Simulation summary

Compound & Space group & Theory & Result \\
\hline
Sc2ZrNi9 & R-3m & r²SCAN & C11 292 GPa; C12 134 GPa; C13 110 GPa; C33 306 GPa; C44 66.8 GPa; C14 12.6 GPa \\
Sr2YMoO6 double perovskite & - & r2SCAN+U & C11 225 GPa; C12 122 GPa; C13 96.6 GPa; C22 218 GPa; C23 86.9 GPa; C33 246 GPa \\
La2Ni3GaSi4 & P-4m2 & r²SCAN & C11 213 GPa; C12 61.7 GPa; C13 93.5 GPa; C33 188 GPa; C44 86.7 GPa; C66 56.0 GPa \\
Zn(HSO4)2 & P21/c & r²SCAN & C46 -0.4 GPa \\